Calculated properties

r2SCAN+rVV10 predicts that an O atom (in H5HfO3Si; bonded to Si and Hf) of the adsorbed product of the step Hf-O-H* + SiH3(NiPr2) → Hf-O-SiH3* + HNiPr2 (earlier: HfCl4 binds at O-H and loses Cl as HCl, then H2O replaces the grafted group's Cl with OH, releasing HCl (three times)) on α-cristobalite SiO2(101) with 4.9 single silanols per nm² (coverage 0.61 per nm²) (remark: the product may have lower forms) has a bond length O-Si of 1.63 Å, a bond length O-Hf of 1.92 Å and a height above the adsorbate-free surface's top heavy atom of 2.7 Å.

rev-vdW-DF2//r2SCAN+rVV10 gives atomic H adsorbed on Si(100)-(2×1), with one OH and one H on each dimer, and every OH on the same side of the row (surface concentration 0.85E14 cm-2) (remark: not checked against measurements; a bond of the surface opens) an adsorption energy (negative if bound) of -1.33 eV and an adsorption energy (against half a free H2 molecule) of 1.10 eV.